{"compound": "Au2NiSn", "space_group": "#160", "method": "rev-vdW-DF2", "remark": "doubtful: it includes the strain energy of another functional's geometry", "formation energy [eV/atom]": 0.00}
{"compound": "CaBi2ZrO6", "space_group": "#187", "method": "SevenNet-l3i5 (machine-learned potential)", "formation energy [eV/atom]": -2.01}